Formula & Space group & Theory & E$_{form}$ [eV atom⁻¹] \\
\hline
Tl$_2$HgSb$_2$Te$_5$ & R3m, no. 160 & r2SCAN+rVV10 & -0.19 \\